Calculated properties

| formula | theory | remark | mean bond length ⟨d⟩ [Å] | E<sub>form</sub> [eV atom⁻¹] | pressure P [GPa] |
|---|---|---|---|---|---|
| non-crystalline SiC<sub>1.857</sub> (2.462 g/cc) | r2SCAN+rVV10 | a learned potential made the glass | 1.810 | 0.492 | -4.2 |